Computed values

At the HSEsol level, Cs1 N3 Zr2 [I4/mmm] shows a theoretical E_gap of 1.80 eV.
At the r2SCAN level, H9 La1 Yb3 [P3m1] shows a D_calc of 7.21 g/cm3, a ΔE vs. competing phases of 22 meV per atom, a crystal binding energy relative to isolated atoms of 3.08 eV atom⁻¹ and an electronic density of states at the Fermi level N(EF) of 0.74 per eV per atom.
According to RPBE, the (010) facet of As2 Ge16 Sb5 Te9 Zr16 [P2] (slab: large) has an adsorption energy of atomic hydrogen at the GGA-RPBE level of -0.11 eV, an OH adsorption energy (RPBE) of 0.27 eV and a H adsorption energy minus OH adsorption energy (RPBE) of -0.37 eV.
According to r2SCAN, Ba1 Pd2 Si2 [P4/mmm] has a D_calc of 6.70 g/cm3, a ΔE vs. competing phases of 121 meV per atom, a crystal binding energy relative to isolated atoms of 4.56 eV atom⁻¹ and an electronic density of states at the Fermi level N(EF) of 0.36 per eV per atom.